Computed values

* Ru2MgNa3O6 (P-1, No. 2): r²SCAN hole mass (along a) 15 m_e, hole mass (normal to the ac plane) 36 m_e